SrCaPd2O6 (Amm2, no. 38) by DFT-r2SCAN => mean distance from Sr to its 8 nearest neighbours 2.529 Å